First-principles data

gaseous Ru(Me-amd)(CO)2, name: dicarbonyl(N,N'-dimethylacetamidinato)ruthenium by ωB97M-V//ωB97X-D3(BJ) => N 2p weight in the hole orbital created by vertical ionization 66 %, Ru 4d weight in the hole orbital created by vertical ionization 19 %, H 1s weight in the hole orbital created by vertical ionization 7 %, root-mean-square orbital radius r_rms of the electron removed by vertical ionization 1.9 Å
dehydrated amorphous SiO2 surface exposing strained silicon atoms and bearing 1.4 free OH groups per square nanometer, F atom (bonded to C; one of 3 alike) of intact adsorbed CF3COOH, adsorbate coverage of 0.69 per nm² by r²SCAN on r²SCAN+rVV10 geometries (remark: one small patch, and a learned potential made the glass; the surface is metastable, as it has a lower form; at best metastable, as a reacted form is lower) => F Bader charge (ground state) -0.65 e, Bader charge on F in the core-hole state, including the charge of the hole 0.08 e, ΔN_Bader of the adsorbate (core-hole state minus ground state, overestimates charge transfer) 0.10, spread of initial-state F 1s binding-energy shifts over like sites (maximum minus minimum) 0.13 eV